Task: estimate the ωB97M-V/SMD//B3LYP-D4 with no outer waters result for [PtCl3(OH)2(H2O)]⁻(aq) (singlet state, octahedral geometry) (remark: a species may have a lower form).
Answer: intrinsic atomic orbital charge on Pt 1.45 e, mean intrinsic atomic orbital charge per Cl ligand -0.54 e, mean intrinsic atomic orbital charge per hydroxide ligand -0.51 e, intrinsic atomic orbital charge on the water ligand 0.19 e and intrinsic atomic orbital charge on the most positive H 0.444 e